Simulation summary

## triclinic AlGa₇N₅As₃ in P1, C_{N} (site 3 of 5), 1-in-10 replacement
PBEsol results
remark: doubtful: it relaxed to a cell whose proportions differ from the given one's by over 8%
density of states within about 0.4 eV of the Fermi energy: 0.088 states/eV per atom

## tetragonal SnGa₂Ag₉ in P4/mmm, Cd_{Ag} (site 2 of 4), 1-in-18 replacement
r²SCAN results
remark: doubtful
density of states within about 0.4 eV of the Fermi energy: 0.289 states/eV per atom

## TaWSe4 in Pmma
MS-B86bl results
density of states within about 0.4 eV of the Fermi energy: 0.459 states/eV per atom

## Sc5SiSe3S in Cm
HSE12s results
density of states within about 0.4 eV of the Fermi energy: 0.369 states/eV per atom
energy of mixing ΔE_mix (reference states: Sc₅SiSe₄ and Sc₅SiS₄, both in space group I4/m): 7.206 meV atom⁻¹

## monoclinic Al₆Cu₆Ti in C2/m, Ti_{Cu} (q = 0) (site 2 of 2), calculated in a cell of 26 atoms
r²SCAN results
density of states within about 0.4 eV of the Fermi energy: 0.380 states/eV per atom

## monoclinic Mo₃TaSi₂Ge₆ in Pm
HSE06 results
density of states within about 0.4 eV of the Fermi energy: 0.159 states/eV per atom

## hexagonal Ag₃Pt₂Sc₃ in P6̄2m
r2SCAN-L results
density of states within about 0.4 eV of the Fermi energy: 0.596 states/eV per atom

## RuCoGa2 in Fm-3m, neutral Ga vacancy, 32-atom cell
PBEsol results
density of states within about 0.4 eV of the Fermi energy: 0.946 states/eV per atom

## Ir2PbGe in Pmc21
r²SCAN results
density of states within about 0.4 eV of the Fermi energy: 0.478 states/eV per atom

## antiperovskite AlLa₃N in Pm3̄m, Ge_{Al}, 1-in-8 replacement
PBEsol results
density of states within about 0.4 eV of the Fermi energy: 0.578 states/eV per atom

## hexagonal SnAuHf₄N₂ in P6̄m2
r²SCAN results
density of states within about 0.4 eV of the Fermi energy: 0.334 states/eV per atom

## hexagonal Al₃Ni₂Y in P6/mmm, Si_{Al} (site 1 of 2), 1-in-18 replacement
r2SCAN+rVV10 results
density of states within about 0.4 eV of the Fermi energy: 0.430 states/eV per atom

## trigonal Al₂GaN₂P in P3m1
HSE06 results
density of states within about 0.4 eV of the Fermi energy: 0.022 states/eV per atom

## VNi7 in Fm-3m
r2SCAN+rVV10 results
remark: doubtful
density of states within about 0.4 eV of the Fermi energy: 1.068 states/eV per atom
spin polarisation near the Fermi level: -60.06 %
maximum site-projected spin moment: 0.968 μB

## monoclinic Mn₂Y₃Ge₇ in P2/m
HISS results
density of states within about 0.4 eV of the Fermi energy: 0.409 states/eV per atom

## tetragonal Au₃Cu₅Sc₂Ca₆ in I4mm
PBEsol results
density of states within about 0.4 eV of the Fermi energy: 0.674 states/eV per atom
energy of mixing ΔE_mix (reference states: Ca₃ScAu₄ and Ca₃ScCu₄, both in space group P4/mmm): -1.874 meV atom⁻¹

## tetragonal SnNi₂Pd in P4/mmm, In_{Sn}, 12.5% In doping
HSE12s results
density of states within about 0.4 eV of the Fermi energy: 0.473 states/eV per atom

## Zr4Ti2Ge3 in Amm2
r²SCAN results
density of states within about 0.4 eV of the Fermi energy: 0.667 states/eV per atom
energy of mixing ΔE_mix (reference states: Zr₂Ge and Ti₂Ge, both in space group P6̄2m): 116.1 meV atom⁻¹

## trigonal W₃TaSe₅Te₃ in P3m1
r²SCAN results
density of states within about 0.4 eV of the Fermi energy: 0.238 states/eV per atom

## rhombohedral NiSrSi₂ in R3̄m, As_{Si}, 1-in-16 replacement
PBEsol results
density of states within about 0.4 eV of the Fermi energy: 0.342 states/eV per atom

## tetragonal RhCaGe₃ in I4mm
optB88-vdW results
density of states within about 0.4 eV of the Fermi energy: 0.372 states/eV per atom

## tetragonal Sn₃GaZn₄Sr₂ in P4̄m2, V_{Zn} (q = 0) (site 3 of 3), calculated in a cell of 30 atoms
PBEsol results
density of states within about 0.4 eV of the Fermi energy: 0.317 states/eV per atom

## tetragonal PdCoLa₂C in P4/mmm, Cd_{Pd}, 1-in-6 replacement
AM05 results
density of states within about 0.4 eV of the Fermi energy: 0.590 states/eV per atom

## V2TaNb2C5 in C2/m, neutral C vacancy (next to 2 Nb and 4 V), 30-atom cell
r²SCAN results
density of states within about 0.4 eV of the Fermi energy: 0.456 states/eV per atom

## PtAu3 in C2/m, neutral H interstitial, 32-atom cell
HSE06 results
density of states within about 0.4 eV of the Fermi energy: 0.202 states/eV per atom

## orthorhombic Co₄NbZr₂Ge₄ in Imm2
SG4 results
density of states within about 0.4 eV of the Fermi energy: 0.717 states/eV per atom

## monoclinic Al₈Pt₂RhCo₃ in Cm
PBEsol results
density of states within about 0.4 eV of the Fermi energy: 0.385 states/eV per atom
energy of mixing ΔE_mix (reference states: Co₂PtAl₄ and Rh₂PtAl₄, both in space group R3̄m): 4.172 meV atom⁻¹

## tetragonal Zn₄AgCa₂Ge₃ in P4̄m2, V_{Ge} (q = 0) (4-fold site), calculated in a cell of 30 atoms
optB88-vdW results
remark: doubtful: the cell's symmetry or starting geometry may have kept it from a lower structure
density of states within about 0.4 eV of the Fermi energy: 0.356 states/eV per atom

## monoclinic Ba₄SbS₂ in P2₁/m, Hᵢ (q = 0), calculated in a cell of 28 atoms
HISS results
density of states within about 0.4 eV of the Fermi energy: 0.403 states/eV per atom

## orthorhombic Al₅CuZr₂ in Pbam, Ta_{Zr}, 1-in-8 replacement
PBEsol results
density of states within about 0.4 eV of the Fermi energy: 0.276 states/eV per atom

## tetragonal PdPt₉Ti₂ in P4/mmm
r²SCAN results
density of states within about 0.4 eV of the Fermi energy: 0.735 states/eV per atom

## orthorhombic CuCaO₂ in Cmcm, S_{O} (3-fold site), 1-in-16 replacement
r2SCAN+D3(BJ) results
density of states within about 0.4 eV of the Fermi energy: 0.160 states/eV per atom